α-cristobalite SiO2(101) slab bearing 4.9 single silanols (≡Si-OH) per square nanometer of surface, band of the bend of HfH bonded to four O (one mode per cell) at the reacting site after the step O-Hf(OMe)3* → O-HfH(OMe)2* + H2C=O (earlier: Hf(OMe)4 monomer binds at O-H and loses OMe as MeOH), slab model with a cell area of 1.6 nm² | DFT (PBEsol) (remark: not checked against measurements; another conformer than in r2SCAN+rVV10; the product may have lower forms; rough, from few k-points) | infrared intensity (per cell, summed over both in-plane directions): 54 km/mol